DFT results

[PBEsol] ordered Mg0.5Cd0.25Zn0.25S (R3m): bulk elastic modulus = 84 GPa
[HSE06] Al3Ru5 (P-6m2): density of states within about 0.2 eV of the Fermi energy = 0.459 states/eV per atom
[evGW0@PBEsol] ZrKCs2OBr5 (I4mm): calculated electronic band gap = 6.0 eV
[PBEsol] RuV3 (Pm-3n), in the unit cell of V3Co (remark: doubtful: the average over energy may be far from the value at the Fermi level itself, and can even change the other way): density of states within about 0.2 eV of the Fermi energy = 0.768 states/eV per atom
[BEEF-vdW] Ni8MoCr (P4/m): V/N = 11 Å^3/atom
[PBEsol] Ta3S2 (I4/mmm): density of states within about 0.2 eV of the Fermi energy = 0.460 states/eV per atom
[HISS] CaNi4O8 (R-3m), -0.5% uniaxial strain along [0001]: max. atomic spin moment m_s = 1.749 μB, elastic strain energy = 0.137 meV per atom, uniaxial stress (tension positive) = -0.726 GPa
[PBEsol] ordered CdS0.2Se0.4Te0.4 (R3m): V/N = 24 Å^3/atom
[r2SCAN+D3(BJ)] ordered Zr1.5Ti1.5Te2 (Amm2), +2% [100] uniaxial strain: lowest optical phonon frequency at Γ (imaginary shown as negative) = 60.85 cm-1
[r2SCAN] AuCrSe4 (P2/m): net magnetization = 0.0 μ_B/atom
[r2SCAN] 21R-SiC, +1.2% [1-100] uniaxial strain: calculated electronic band gap = 2.1 eV; vs observed: unstrained SiC (21R, R3m): band gap 2.86 eV (4.2 K, indirect, exciton gap (exciton binding energy not added))
[PBEsol0] GaCl (Cmcm): calculated electronic band gap = 1.4 eV
[r2SCAN] VFeO4 (F222): ρ_calc = 4.328 g/cm³, average nearest-neighbor distance = 1.876 Å, lattice parameter a = 5.224 Å, length of lattice vector b = 5.225 Å, c = 9.603 Å, average distance from the V site to its 6 nearest neighbors = 1.867 Å; vs observed: VFeO4 (P-1): density 3.6 g/cm³
[PBEsol] TaAl2 (P6/mmm), on the lattice of ZrAl2: calculated electronic band gap = 0.0 eV
[LDA] TaTiSi4 (Amm2) (remark: doubtful: it includes the strain energy of another functional's geometry): formation energy from the elements = -0.5 eV/atom
[PBEsol] NiPtRhW (I-4m2): bulk elastic modulus = 307 GPa
[HSE06] Rh4TiMg3 (P4/mmm): formation energy from the elements = -0.8 eV/atom
[PET-OMAD-S (machine-learned potential)] InBPSb (Pmm2): lowest optical phonon frequency at Γ (imaginary shown as negative) = 17.41 cm-1
[PBEsol] Sn2HgSe2Te (P3m1): formation energy from the elements = -0.3 eV/atom
[HSE06] Al2GeSe (I-42d): calculated electronic band gap = 1.8 eV
[HSE06] MoNi2P2 (P-3m1): V/N = 13 Å^3/atom
[HSE06] TiZnO3 (Cmc2_1): calculated smallest valence-to-conduction band gap at the same k-point = 4.144 eV, reciprocal of the direction-averaged inverse hole effective mass = 1.665 m₀; vs observed: TiZnO3 (R-3): band gap 3.06 eV
[r2SCAN] ordered SnSi1.5Ge0.5C2 (I-4m2): lattice parameter a = 3.413 Å, c = 24.66 Å, ρ_calc = 5.115 g/cm³, average nearest-neighbor distance = 2.040 Å
[PET-OMAD-S+D3(BJ) (machine-learned potential)] Zn2MgO3 (P3m1), ε_biax = +3% in the (0001) plane: V/N = 12 Å^3/atom